Simulation summary

Fe4CoSiB2 (I4/mcm) (transition: Curie) was studied in r²SCAN, where its energy of disordered spins above the order equals 125 meV per spin, its share of their size that disordered spins keep equals 91 % and its change of pressure as the spins disorder equals -0.2 GPa.